Q: What does HISS give for a Ga dangling bond (backed by three N) with Si in place of the Ga near the interface of Si3N4 on the polar faces of GaN (0.6 Å into the GaN from interface 1, the Ga face, (0001), of GaN against Si3N4) (remark: one site in one model; a hybrid's energy for a metal is a doubtful reference; not checked against measurements)?
A: The passivation reaction energy (negative if exothermic) exchanging atoms with Si and α-Ga (Fermi level at mid-gap of GaN) is -0.08 eV.